| Formula | System | Theory | Remark | Result |
|---|---|---|---|---|
| α-cristobalite SiO$_{2}$(101) with NH$_{2}$ at an areal density of 4.9 × 10¹⁴ cm⁻² | reaction N-H* + SiH3(NiPr2) → N-SiH3* + HNiPr2 (first ligand exchange), slab area 1.63 nm² per cell | HSE06-D3(BJ)//r2SCAN+rVV10 | not checked against measurements; the surface is metastable, as it has a lower form | binding energy of the reactant to the surface (negative if bound) -0.69 eV; E$_{rxn}$ (non-interacting reactants to non-interacting products) -0.41 eV; reaction energy from isolated reactants to adsorbed products (before desorption) -0.67 eV; volatile by-product desorption energy 0.26 eV |
| CoSi$_{2}$(111) (Si/Co/Si top trilayer, no adsorbates) | etch step NF3(g) → F (on 1 Si) + NF2 (near the surface, with no covalent bond to it) (NF3 breaking its N-F bond), 1.10 nm^2 surface supercell | rev-vdW-DF2//r2SCAN+rVV10 | not checked against measurements | adsorption energy E$_{ads}$ prior to reaction, with negative values for exothermic adsorption -0.12 eV |
| bare β-Si$_{3}$N$_{4}$(10$\bar{1}$0) slab | etch step *NH + HBr(g) → Br (on 1 Si) + *NH-H (HBr splitting its H-Br bond; once the site has reacted with 1 HBr), supercell cross-section 1.32 nm² | HSE06-D3(BJ)//r2SCAN+rVV10 | not checked against measurements | adsorption energy ΔE$_{ads}$ of the unreacted species (more negative = more strongly bound) -0.54 eV |
| Cl-passivated Ge(001)-(2×1) | reaction GeH4(g) + Cl* → H* + GeH3Cl(g) (exchange with a surface group; the two bonds swap partners) at a surface Sn atom next to Ge, periodic surface cell, 2.56 nm² | r2SCAN+rVV10 | not checked against measurements | E$_{ads}$ of the unreacted molecule (negative = bound) -0.18 eV; reaction energy with both reactants and products at infinite separation 0.20 eV; reaction energy from separated reactants to adsorbed products, before desorption 0.00 eV; energy of desorption of the gaseous product 0.20 eV |
| otherwise H-covered 4H-SiC(0001) with bilayer steps | reaction SiHCl(g) → SiHCl* (addition to dangling bonds; the Si atom bridges the two sites) at two neighbouring atoms of a step's edge (bare C and bare C), 2.62 nm² cell | ωB97M-V//r2SCAN+rVV10 | not checked against measurements; one of the step's bonds has already formed | E$_{ads}$ of the unreacted molecule (negative = bound) -3.42 eV |
| Ge(110) surface with all other surface sites capped by H | reaction AsCl3(g) → AsCl2* + Cl* (dissociative adsorption) at two bonded surface atoms (bare Ge and bare Ge), periodic surface cell, 1.36 nm² | HSE06-D3(BJ)//r2SCAN+rVV10 with a ωB97M-V cluster correction | not checked against measurements | E$_{ads}$ of the unreacted molecule (negative = bound) -0.59 eV; reaction energy from separated reactants to product -2.28 eV |
| hydroxylated α-Al2O3(0001), with 15.3 bridging OH per nm² | reaction OH* + MeSO3H → O3SMe* + H2O (surface group's replacement), 1.37 nm² cell | r2SCAN+rVV10 | not checked against measurements | E$_{ads}$ of the unreacted molecule (negative = bound) -1.03 eV; reaction energy with both reactants and products at infinite separation -0.69 eV |
| H/Si(001)-(2×1) surface | reaction GaCH3(g) + H* → GaH(CH3)* (insertion in a surface bond) at a surface Si atom, slab area 2.36 nm² per cell | r2SCAN+rVV10 | not checked against measurements | binding energy of the reactant to the surface (negative if bound) -0.68 eV; reaction energy ΔE (separated reactants → product) -1.32 eV |
| Si$_{0.5}$Ge$_{0.5}$(100)-(2×1), with one H on each dimer atom | etch step (*Si)2GeF2 + HF(g) → (*Si)GeF3 + *SiH (HF breaking the Ge-Si back bond; once the site has reacted with 1 HF), one Ge at the site coordinated before the step to F at 1.74 and 1.76 Å and Si at 2.39 and 2.39 Å, 1.22 nm² simulation cell | ωB97M-V//r2SCAN+rVV10 | not checked against measurements; one random arrangement of the alloy | adsorption energy E$_{ads}$ prior to reaction, with negative values for exothermic adsorption -0.43 eV; reaction energy relative to the separated reactants -0.34 eV |
| amorphous InGaZnO$_{4}$ with a surface OH concentration of 6.9 × 10¹⁴ cm⁻² | etch step *In + *OH + HBr(g) → *In-Br + H2O(g) (HBr turning OH into H2O, with its Br going to In), 1.16 nm^2 surface supercell | r2SCAN+rVV10 | not checked against measurements; one patch of a glass that a learned potential made; the surface is metastable, as it has a lower form | adsorption energy E$_{ads}$ prior to reaction, with negative values for exothermic adsorption -0.47 eV; energy of the separated products relative to the separated reactants -1.26 eV; reaction energy from the separated reactants to the adsorbed products, before desorption -1.70 eV; ΔE$_{des}$ of the gaseous product 0.44 eV |
| hydroxylated wurtzite ZnO(0001), OH_br density = 5.6 nm⁻² (br = bridging) | reaction O-GaEt2* + H2O → O-GaEt(OH)* + C2H6 (co-reactant's ligand exchange; following O-H* + GaEt3 → O-GaEt2* + C2H6; the grafted Ga is bonded to one O and one OH of the surface), periodic surface cell, 1.08 nm² | HSE06-D3(BJ)//r2SCAN+rVV10 | not checked against measurements; the polar slab has an unscreened field | E$_{ads}$ of the unreacted molecule (negative = bound) -1.42 eV; reaction energy with both reactants and products at infinite separation -0.96 eV; reaction energy at the most stable site found, from separated reactants to separated products -1.13 eV; reaction energy from separated reactants to adsorbed products, before desorption -1.29 eV; energy of desorption of the gaseous product 0.32 eV |
| clean (10$\bar{1}$0) facet of GaN | etch step *NH + HF(g) → F (on 1 Ga) + *NH-H (HF splitting its H-F bond; once the site has reacted with 1 HF), supercell cross-section 0.99 nm² | RPBE//r2SCAN+rVV10 | not checked against measurements | adsorption energy ΔE$_{ads}$ of the unreacted species (more negative = more strongly bound) -0.67 eV; product energy relative to the separated reactants -0.95 eV |
| H-covered, 2×2-reconstructed InP(001) surface | reaction SiH4(g) + H* → SiH3* + H2(g) (exchange with a surface group; the molecule's H atom bonds to the surface group's H atom, and the rest of the molecule stays on the surface) at a surface P atom, one hydrogen atom per dimer, 1.39 nm² surface cell | RPBE//r2SCAN+rVV10 | not checked against measurements | E$_{ads}$ of the unreacted molecule (negative = bound) 0.20 eV; reaction energy with both reactants and products at infinite separation 0.46 eV; reaction energy from separated reactants to adsorbed products, before desorption 0.45 eV; energy of desorption of the gaseous product 0.01 eV |
| α-AlF$_{3}$(01$\bar{1}$2) with one extra AlF$_{3}$ formula unit | ligand transfer F* + TiCl4 → Cl* + TiFCl3, which hands Cl to the added Al atom (originally bonded to 5 F), 1.92 nm^2 surface supercell | RPBE//r2SCAN+rVV10 | not checked against measurements | adsorption energy E$_{ads}$ prior to reaction, with negative values for exothermic adsorption 0.04 eV; energy of the separated products relative to the separated reactants 0.05 eV; reaction energy from the separated reactants to the adsorbed products, before desorption -0.36 eV; ΔE$_{des}$ of the gaseous product 0.41 eV |
| hydroxylated bixbyite In2O3(111), with 3.4 bridging OH per nm² | etch step HF(g) → F (on 1 In) + H (on 1 O) (HF splitting its H-F bond, starting over In and O), supercell cross-section 1.78 nm² | r2SCAN+rVV10 | not checked against measurements | adsorption energy ΔE$_{ads}$ of the unreacted species (more negative = more strongly bound) -1.05 eV; product energy relative to the separated reactants -1.55 eV |